Computed values

gallium monotelluride (I4/mmm) was studied in the RPA on two polymorphs (on r2SCAN's orbitals), where its random-phase approximation (RPA) energy referenced to the alternative crystal structure equals 231 meV atom⁻¹.

bis(pentafluorophenyl)tellurium (P21) was studied in HSE06, where its calculated Eg^dir equals 3.74 eV.

YCoAl2 (Cmcm) was studied in r2SCAN+rVV10, from the elastic constants, where its vL (polycrystal) equals 5.90 km/s, its polycrystalline transverse sound velocity equals 3.30 km/s and its θD from the elastic constants Cij equals 413 K.

Within the study of a defect in DD-RSH-CAM (with r2SCAN+rVV10's lattice and size correction), Se vacancy in AgGa2AsSe2 (I-4m2) is found to have a DD-RSH-CAM acceptor transition level of the defect relative to the valence band maximum of 0.94 eV, a DD-RSH-CAM depth of the deepest anion vacancy defect level, measured from the nearer of the VBM and CBM of 0.20 eV and a DD-RSH-CAM donor transition level below the conduction band minimum of 1.09 eV.

Within r2SCAN, without spin-orbit coupling, thortveitite-type scandium digermanate (C2/m) is found to have an electron effective mass of 2.57 m0.

Co2NbGa (P4/mmm) was studied in r2SCAN+rVV10, where its magnetization M equals 0.51 μB per atom. Experimentally, Co2NbGa (Fm-3m) has a saturation moment per atom of 0.347 μB (at 4.2 or 5 K).

Ti3PbC2 (P63/mmc) was studied in r²SCAN, where its ρ equals 7.58 g/cm3, its energy relative to competing phases equals -17 meV atom⁻¹, its cohesive energy (E_coh) equals 6.15 eV/atom and its total density of states (TDOS) at EF equals 0.34 per eV per atom.

AgAsSe3F6 (C2/m) was studied in r2SCAN+rVV10, where its magnetization M equals 0.00 μB per atom.

Within r2SCAN+U+rVV10, TiGeO3 (R-3) is found to have a ρ of 4.05 g/cm3 and an energy relative to competing phases of 119 meV atom⁻¹.

LaAg2Al2(103) surface (P4/nmm) was studied in r²SCAN, where its E_surf equals 1.13 J m⁻².

Within HSE06, In2SnSe4 (Pnma) is found to have a calculated E_gap of 1.07 eV.

Gd3Pd2In3(11-21) surface (P-62m) was studied in r²SCAN, where its E_surf equals 1.03 J m⁻².

Within r²SCAN, the (100) surface of NiGaSi (F-43m) (no spin) is found to have an E_surf of 1.79 J m⁻².

Mo2Co3Si(21-30) surface (P63/mmc) (NSP calculation) was studied in PBEsol, where its WF equals 4.59 eV.

GaHf3N2 (P63/mmc) was studied in HSE06, where its calculated E_gap equals 0.00 eV.

Within r2SCAN+rVV10, Ruddlesden–Popper Cs3Pb2Br7 is found to have an enthalpy of formation of -1.55 eV/atom.

YMnIr (Pnma) was studied in r2SCAN+rVV10, where its bulk modulus B equals 120 GPa.

Li2MnSnO4 (I-4m2) was studied in r²SCAN, where its magnetization M equals 0.00 μB per atom.

BiSb3Te6 (R-3m) was studied in r2SCAN+rVV10, where its average volume per atom equals 33.4 Å³ per atom.

Within r²SCAN, Hf24Zr8N (C2) (NSP calculation) is found to have an average volume per atom of 22.1 Å³ per atom.

Within r²SCAN, tantalum trisulphide(401) surface (C2/m) (remark: perhaps lowered by a distortion) is found to have an E_surf of 0.12 J m⁻².

Within r²SCAN, Ni2RhS4 (Imma) is found to have a bulk modulus B of 95 GPa.

In2Te2S (Cc) was studied in HSE06, where its calculated E_gap equals 0.99 eV.

CoGaGe2 (Cmcm) was studied in PBEsol, where its modulus of rigidity (G) equals 51 GPa and its elastic modulus (E) equals 134 GPa.

Within r2SCAN+rVV10, Cu2TeCl2 (P-1) is found to have an average volume per atom of 21.2 Å³ per atom.

Within r²SCAN, TiGe(100) surface (P213) is found to have a WF of 4.55 eV.

Within r2SCAN+rVV10, D0a MoNi3(001) surface (NSP calculation) is found to have a WF of 4.97 eV.

Within r²SCAN, alpha-copper diarsenate is found to have a magnetization M of 0.00 μB per atom.

LiCuIn2Te4 (I-4) (start: HSE06) was studied in GW (G₀W₀@HSE06), where its calculated E_gap equals 1.96 eV.

germanium ditelluride (Fdd2) was studied in r2SCAN+rVV10, where its enthalpy of formation equals -0.01 eV/atom.

Cs8Hg7RuH8F48(11-2) surface (P1) was studied in r²SCAN, where its E_surf equals 0.13 J m⁻².

LaPdSb (P63/mmc) was studied in r²SCAN, where its enthalpy of formation equals -1.27 eV/atom.